Q: What does r2SCAN meta-GGA give for hexagonal Zr5Sn3N [P6_3/mcm]?
A: The average Bader volume of Zr is 15.8 Å3, the average Bader volume of Sn is 28.9 Å3 and the average Bader volume of N is 12.9 Å3.

Q: What does r2SCAN+U give for KNa2CoO4 [I-42m]?
A: The average Bader volume of K is 18.7 Å3, the average Bader volume of Na is 9.0 Å3, the average Bader volume of Co is 8.7 Å3 and the average Bader volume of O is 17.8 Å3.

Task: estimate the r2SCAN+rVV10 result for orthorhombic C6H13ClN2 [Cmc2_1].
Answer: average Bader volume of C 7.8 Å3, average Bader volume of H 5.6 Å3, average Bader volume of N 10.4 Å3 and average Bader volume of Cl 33.4 Å3

Task: estimate the r2SCAN meta-GGA result for LaZnTl [P63/mmc].
Answer: average Bader volume of La 24.6 Å3, average Bader volume of Zn 21.1 Å3 and average Bader volume of Tl 32.9 Å3

Q: What does r2SCAN meta-GGA give for tetragonal MgPd7As2 [I4/mmm]?
A: The average Bader volume of Mg is 5.5 Å3, the average Bader volume of Pd is 18.0 Å3 and the average Bader volume of As is 14.6 Å3.

Q: What does r2SCAN meta-GGA give for tetragonal CaFe2P2 [I4/mmm]?
A: The average Bader volume of Ca is 13.4 Å3, the average Bader volume of Fe is 11.6 Å3 and the average Bader volume of P is 21.7 Å3.

Q: What does r2SCAN meta-GGA give for 9R-barium iridate [R-3m]?
A: The average Bader volume of Ba is 22.3 Å3, the average Bader volume of Ir is 11.6 Å3 and the average Bader volume of O is 12.1 Å3.

Q: What does r2SCAN meta-GGA give for triclinic W7Mo4Cr [P1]?
A: The average Bader volume of W is 16.5 Å3, the average Bader volume of Mo is 15.0 Å3 and the average Bader volume of Cr is 11.7 Å3.

Task: estimate the r2SCAN meta-GGA result for tetragonal PtSO4 (platinum(II) sulfate) [P4_2/m].
Answer: average Bader volume of Pt 22.4 Å3, average Bader volume of S 3.5 Å3 and average Bader volume of O 14.1 Å3

Task: estimate the r2SCAN+rVV10 result for hexagonal ordered In0.25Ga0.75Te [P6_3mc].
Answer: average Bader volume of In 25.7 Å3, average Bader volume of Ga 20.5 Å3 and average Bader volume of Te 41.5 Å3

Task: estimate the r2SCAN meta-GGA result for hexagonal YAuAl [P-62m].
Answer: average Bader volume of Y 15.4 Å3, average Bader volume of Au 33.4 Å3 and average Bader volume of Al 13.5 Å3

Task: estimate the r2SCAN meta-GGA result for Sr2PtAg [Amm2].
Answer: average Bader volume of Sr 21.1 Å3, average Bader volume of Pt 38.2 Å3 and average Bader volume of Ag 33.6 Å3

Q: What does r2SCAN meta-GGA give for orthorhombic Ti2Nb10InSn3 [Pmmm]?
A: The average Bader volume of Ti is 13.3 Å3, the average Bader volume of Nb is 17.9 Å3, the average Bader volume of In is 22.6 Å3 and the average Bader volume of Sn is 22.9 Å3.

Task: estimate the r2SCAN+rVV10 result for KTcP [P4/nmm].
Answer: average Bader volume of K 28.9 Å3, average Bader volume of Tc 16.7 Å3 and average Bader volume of P 34.9 Å3

Q: What does r2SCAN+rVV10 give for trigonal InGe2SbTe5 [P3m1]?
A: The average Bader volume of In is 20.4 Å3, the average Bader volume of Ge is 21.6 Å3, the average Bader volume of Sb is 25.6 Å3 and the average Bader volume of Te is 35.7 Å3.

Task: estimate the r2SCAN meta-GGA result for Sc5PdCu4 [P4/mmm].
Answer: average Bader volume of Sc 11.4 Å3, average Bader volume of Pd 24.9 Å3 and average Bader volume of Cu 22.3 Å3